{"formula": "gaseous Co(NH2)(cod)⁺", "case": "quartet, cation of: amido(1,5-cyclooctadiene)cobalt", "xc": "ωB97X-D3(BJ)", "Co–N distance [angstrom]": 1.788, "shortest Co–C bond length (central atom to ligand) [angstrom]": 2.290, "longest Co(center)–C(ligand) distance [angstrom]": 2.374, "N-Co-cod angle [degrees]": 178}